Calculated properties

DFT-r2SCAN gives Sr3Bi2Nb3O14 (P-1) a mean atomic volume of 16 Å³ per atom.
r2SCAN+rVV10 predicts that the beta-Ag2Se (021) surface has a surface formation energy of 0.6 J m-2.
DFT-HSE06 gives Cu2MgIn2S5 (Cm) a computed band gap of 1.3 eV.
PBEsol with the coupling to phonons gives Mo3B2 (P4/mbm, #127) an electronic specific heat coefficient γ of 9.01 mJ/(mol K²).